[PBE0-D3(BJ)//ωB97X-D3(BJ)] gas-phase dissociative ionization e⁻ + Se(OiPr)2 → Se(OiPr)⁺ + OiPr + 2 e⁻ (remark: not checked against measurements): thermochemical threshold energy at 0 K = 10.68 eV
[DFT (PBEsol)] O interstitial at the 61.9° Σ17 (1 -5 5)/(-7 -1 1) asymmetric GB of CaF2-type CoSi2, site ranked 26 of 77 by stability with a machine-learned interatomic potential (1 = most stable), 0.99 solute atoms/nm² (remark: not checked against measurements; may depend on the cell's size): segregation energy from its most stable site in bulk CoSi2 (negative if bound) = -0.13 eV
[DFT (r2SCAN)] amorphous Ga-Zn oxide (Ga:Zn = 1:5), O atom (bonded to 1 Ga and 2 Zn; 1.90 Å from the defect) at interstitial H (charge +1; as a hydroxyl; nearest metals Zn at 2.4 Å, Zn at 2.5 Å, Zn at 2.6 Å, Zn at 2.6 Å and Ga at 2.8 Å) (remark: such values missed their lab check; a learned potential made the glass): quadrupole coupling C_Q of ¹⁷O = 5.08 MHz, field-gradient asymmetry η = 0.20
[PBEsol ΔSCF on r2SCAN+rVV10 geometries] pristine cobalt (0001) substrate, C atom (bonded to H, 2 C and Ru; one of 4 alike) of intact adsorbed tricarbonyl(1,3-cyclohexadiene)ruthenium, adsorption density 1.19 nm⁻² (remark: its lab check passed, but had no case like this): core-level C 1s binding energy (from the Fermi level, calibrated to one measured line) = 284.13 eV
[DFT (r2SCAN)] TiAlN2 [I4_1/amd, tetragonal], B at a vacancy trap on the N sublattice, B with 3 Ti and 3 Al neighbors (remark: not checked against measurements): binding energy of interstitial B to the vacancy (positive if they attract, without zero-point energy) = 6.20 eV, binding energy of interstitial B to the vacancy (positive if they attract, with zero-point energy) = 6.21 eV
[HSE06 on r2SCAN+rVV10 geometries] o-ZrO2 (Pca2₁, polar) with 1.56% of O sites vacant and uncompensated, (001) film at 0% biaxial strain, Zr32O63 cell, lowest unconstrained path found for polarization reversal in 32 formula units: computed band gap (at the transition state) = 2.39 eV
[r2SCAN with HSE06 band edges] rhombohedral BaTiO3 [R3m], interstitial Au (remark: a lower state may be missing; a further charge may be stable): highest stable charge = 3 e, lowest stable charge = 1 e
[transition-state theory on HSE06//r2SCAN+rVV10 with r2SCAN+rVV10's prefactor] single aluminum adatom on the fluorine-terminated (111) surface of silicon (one fluorine atom per top-layer atom) (remark: the same calculation in r2SCAN+rVV10 missed its lab check on barriers; the program warned about an electronic state; an idealized termination; only a scale, as the barrier is under 3 kT): rate per path of hopping in the easiest direction (25 °C) = 1.7e+12 s⁻¹, rate per path of hopping in the easiest direction (100 °C) = 1.8e+12 s⁻¹, rate per path of hopping in the easiest direction (250 °C) = 1.8e+12 s⁻¹, rate per path of hopping in the easiest direction (400 °C) = 1.8e+12 s⁻¹
[DFT (r2SCAN)] InAlP2 (P-4m2) with C on 6.25% of the In sites (6.8×10²⁰ cm⁻³), ordered alloy, periodic array of neutral dopants, at the undoped r2SCAN lattice, site symmetry m, no spin-orbit coupling (remark: not checked against measurements; another form is close in energy, and other methods may prefer it): shift on doping of the lowest level into which the valence band edge splits (majority spin) = -0.029 eV, spectral weight of the lowest level into which the valence band edge splits (majority spin) = 44 %, shift on doping of the second-lowest level into which the valence band edge splits (majority spin) = 0.082 eV, spectral weight of the second-lowest level into which the valence band edge splits (majority spin) = 28 %, shift on doping of the third-lowest level into which the valence band edge splits (majority spin) = 0.411 eV, spectral weight of the third-lowest level into which the valence band edge splits (majority spin) = 11 %
[rev-vdW-DF2//r2SCAN+rVV10] (10-10) α-quartz SiO2 bearing 7.6 vicinal OH groups per nm², etch step (*O)Si(OH)3 + H2O(g) → *OH + Si(OH)4(g) (H2O breaking the last Si-O back bond, with a neighbouring group of the surface as the proton's relay; once the site has reacted with 2 H2O), 1.31 nm² supercell (remark: r2SCAN+rVV10 missed its lab check on barriers): activation barrier (from the adsorbed state) = 1.89 eV, transition-state energy (relative to the separated reactants) = 1.12 eV, reverse barrier (from the adsorbed products) = 1.41 eV
[r2SCAN+rVV10 on r2SCAN geometries] initially clean Cu(100) surface with Cl at a coverage of 7.9 × 10¹⁴ cm⁻², recoil ejection of Cu from the surface, kick along the outward normal to Cu, 8 Cu-Cu and 2 Cu-Cl bonds to the surface, 1.66 Å below the highest atom, 1.01 nm² cell at 0 K (remark: the same calculation in r2SCAN missed its lab check on differences between elements' cohesive energies): frozen-atom removal energy (to take neutral Cu far away with every atom frozen) = 4.55 eV
[LAK on r2SCAN geometries] amorphous In-Ga-Zn-O (In:Ga:Zn = 2:1:3), In atom (bonded to 5 O; 3.59 Å from the defect) at interstitial H (charge -1; as a hydroxyl; nearest metals Zn at 2.4 Å, Zn at 2.5 Å, Ga at 2.5 Å, In at 2.8 Å and Ga at 3.0 Å) (remark: such values missed their lab check, which had only other elements; a learned potential made the glass; metals trap two of the electrons, and in HSE06 such forms are almost never as stable as charge +1; includes a lasting rearrangement of the glass): quadrupole coupling C_Q of ¹¹⁵In = 253 MHz
[harmonic transition-state theory on RPBE//rev-vdW-DF2] reaction Rh(cod)(Cp)* → Rh(cyclo[CCH2CH2CHCHCH2CH2CH])(Cp)* + H* on Rh(211) precovered with 7.9 NH per nm², 1.78 nm² cell, cod: 1,5-cyclooctadiene (remark: may be too fast, as any rise to the separated fragments isn't counted): log10 of the reaction probability per collision from the gas (300 °C, if the layer doesn't block it) = -25.9
[r2SCAN+rVV10] one H2S molecule on free-standing graphene with a ten-atom hole (two fused rings) whose 8 rim atoms each carry one H (remark: r2SCAN+rVV10 missed its lab check on the few such cases measured): adsorption energy (in its physisorption well, negative if bound) = -0.270 eV
[binary-encounter-Bethe (BEB) theory on Hartree-Fock orbitals with an ωB97M-V threshold] gaseous ZnMe(CH2SiMe3), name: methyl(trimethylsilylmethyl)zinc (remark: this method missed its lab check): peak total electron-impact ionization cross section = 20.5 Å²
[ωB97M-V/SMD//B3LYP-D4 with no outer waters] aqueous [Pt(C5H7O2)(OH)(H2O)], square planar, singlet, ligand bound by 2 carbonyl O; ligand, in any protonation state: acetylacetonate (remark: a structure keeps a stray imaginary mode): intrinsic atomic orbital charge on Pt = 0.88 e, intrinsic atomic orbital charge on the acetylacetonate ligand = -0.44 e, intrinsic atomic orbital charge on the water ligand = 0.20 e, intrinsic atomic orbital charge on the hydroxide ligand = -0.64 e, intrinsic atomic orbital charge on the most positive H = 0.449 e
[PBEsol on r2SCAN geometries] ZrSi2 [Cmcm, orthorhombic], substitutional zinc on the silicon site (ZnSi), most favorable crystallographically distinct site (remark: not checked against measurements): solution energy (against bulk Zn and bulk Si) = 0.27 eV
[DFT (r2SCAN)] amorphous ternary oxide containing indium and zinc in a mole ratio of 2 to 1, O atom (bonded to 3 In and 1 Zn; 3.91 Å from the defect) at an O vacancy (charge 0; the missing O was bonded to 4 In; nearest metals In at 1.4 Å, In at 2.0 Å, In at 2.4 Å, In at 2.8 Å and Zn at 3.7 Å) (remark: such values missed their lab check; a learned potential made the glass; the sign means little, as η is near 1): quadrupole coupling C_Q of ¹⁷O = -3.22 MHz, field-gradient asymmetry η = 0.97
[DFT (r2SCAN)] WC [P-6m2], Sc migration by the vacancy mechanism, on W's site, paired with a vacancy of W, rich limits set by the pure elements or spontaneous vacancies, ignoring other compounds (remark: this method missed its lab check; may not be converged with the cell's size; diffusion in real samples may be far faster): activation energy of diffusion with equilibrium vacancies (W-rich) = 9.61 eV, activation energy of diffusion with equilibrium vacancies (C-rich) = 9.15 eV
[r2SCAN+rVV10] Sn(NMe2)4 adsorbed on hydroxylated wurtzite ZnO(0001), with 5.6 bridging OH per nm², molecular adsorbate, areal density 0.92 nm⁻² (remark: the slab has an unscreened polarization field; a bond of the surface opens): net Bader charge on the adsorbate = 0.05 e, vacuum level shift on adsorption = 0.73 eV
[PW6B95-D3(BJ)//ωB97X-D3(BJ)] the gas-phase protolysis SiH2ClCH3 + H2 → SiH3Cl + CH4: reaction enthalpy at 298 K = -7.4 kJ/mol
[DFT (r2SCAN)] diamond (Fd-3m) with As on 1.56% of the C sites (2.8×10²¹ cm⁻³), periodic array of neutral dopants, at the undoped r2SCAN lattice (remark: not checked against measurements): computed change in the band gap from the dopants' lattice strain alone = -0.077 eV
[HSE06//r2SCAN+rVV10] originally bare rutile-type SnO2(110) slab with 0.8 O nm⁻² removed and 2 F added in place of each, surface unit cell of 1.29 nm² (remark: sensitive to the slab's thickness): shift of the vacuum level from the unmodified surface (against the potential deep in the slab) = 0.30 eV
[PBE0-D3(BJ)/SMD//B3LYP-D4 with no outer waters] aqueous conversion of [Mo(C2H5O7P2)(OH)(H2O)3]⁻ (octahedral, quartet, ligand bound by 2 phosphoryl O, protonated at alcohol O and phosphoryl O) to [Mo(C2H4O7P2)(H2O)4]⁻ (octahedral, quartet, ligand bound by 2 phosphoryl O, protonated at alcohol O), balanced by liquid water; ligand, in any protonation state: 1-hydroxyethane-1,1-diphosphonate (remark: not checked against measurements): standard Gibbs energy change at 25 °C = 5.3 kJ/mol
[r2SCAN+rVV10] a 4-atom Ru cluster on θ-TaN(0001), with a full layer of NH in the places of the next N, lowest form found, unreacted with the surface (remark: this method missed its lab check; a lower flat form between the capping groups may have been missed; the intact adatom is only metastable; rests on an intact structure that is metastable against reacting with the surface; the program warned about an electronic state; the slab's magnetism may be an artefact; a cluster changed between flat and heaped in this method; an idealized termination): binding energy per atom against isolated adatoms (positive if bound) = 1.01 eV
[RPBE//rev-vdW-DF2] decomposition of adsorbed Ru(CO)4 to adsorbed Ru(CO)3 and adsorbed CO on the Ru(0001) surface (remark: a ligand is bound by another atom than usual; it probably has a faster way to split; an earlier saddle may be higher; the top lies below the separated reactants or products): activation barrier from the adsorbed reactant = -0.13 eV
[DFT (PBEsol)] Nb3 cluster adsorbed on the clean (-111) surface of monoclinic HfO2, best structure from the search, no reaction with the substrate (remark: the same calculation in r2SCAN+rVV10 missed its lab check; rests on an intact structure that is metastable against reacting with the surface): binding energy per atom against isolated adatoms (positive if bound) = 2.26 eV, energy to detach one atom as an isolated adatom = 3.55 eV
[LAK on r2SCAN geometries] amorphous ternary oxide containing indium and zinc in a mole ratio of 1 to 3, O atom (bonded to 1 In and 3 Zn; 3.64 Å from the defect) at interstitial H (charge +1; as a hydroxyl; nearest metals Zn at 2.4 Å, Zn at 2.4 Å, Zn at 2.5 Å, Zn at 2.5 Å and In at 3.0 Å) (remark: such values missed their lab check; a learned potential made the glass; includes a lasting rearrangement of the glass; the sign means little, as η is near 1): quadrupole coupling C_Q of ¹⁷O = 1.60 MHz
[harmonic transition-state theory on r2SCAN+rVV10//rev-vdW-DF2] reaction Ni(dmap)2* → Ni(CH3N(CH3)CH2C(CH3)O)(dmap)* + H* on Al/Ni-terminated NiAl(110) precovered with 4.9 C2H5 per nm², 1.64 nm² cell, dmap: 1-dimethylamino-2-propoxide (remark: the same calculation in rev-vdW-DF2 missed its lab check on clean surfaces' barriers; the barrier may be too high, as the path starts above the reactants' lowest state; may be too fast, as any rise to the separated fragments isn't counted): log10 of the forward rate constant in s⁻¹ (200 °C) = 2.0, log10 of the forward rate constant in s⁻¹ (300 °C) = 3.8, log10 of the forward rate constant in s⁻¹ (400 °C) = 5.2, log10 of the reaction probability per collision from the gas (300 °C, if the layer doesn't block it) = -7.4
[RPBE//rev-vdW-DF2] dissociation of adsorbed HCOOH into adsorbed HCOO and H on CH2CHCH2-precovered Mo(321) (2.7 CH2CHCH2 per nm²), 1.11 nm² surface supercell (remark: any barrier to entering the layer is left out): energy of the transition state relative to the gas-phase reactant = -0.11 eV
[HSE06 (partly with r2SCAN force constants) + T-matrix and Boltzmann transport] bixbyite In2O3 [Ia-3, cubic], substitutional selenium on the oxygen site (SeO), defect charge +4, off-center Se resembling an interstitial next to a vacancy, scattering by free carriers excluded, 1e20 defects per cm³ (remark: the same calculation in r2SCAN missed its lab check on dopants that give free carriers; the defect's scattering is probably a little low): mean phonon-defect scattering rate (0.5 THz) = 0.67 ns⁻¹, mean phonon-defect scattering rate (1 THz) = 16 ns⁻¹, mean phonon-defect scattering rate (1.5 THz) = 210 ns⁻¹, mean phonon-defect scattering rate (2 THz) = 270 ns⁻¹, mean phonon-defect scattering rate (3 THz) = 210 ns⁻¹, mean phonon-defect scattering rate (4 THz) = 200 ns⁻¹
[hybrid DFT (HSE06)] MgZn7Se8 [F-43m], interstitial P, an ordered alloy, with the pure elements as reservoirs (remark: a lower state may be missing; not checked against measurements): formation energy with Fermi level in mid gap = 3.29 eV, most stable charge with Fermi level in mid gap = 1 e, formation energy with Fermi level at valence band top (charge +1) = 2.04 eV, formation energy with Fermi level at valence band top (charge 0) = 3.45 eV, formation energy with Fermi level at valence band top (charge -1) = 5.11 eV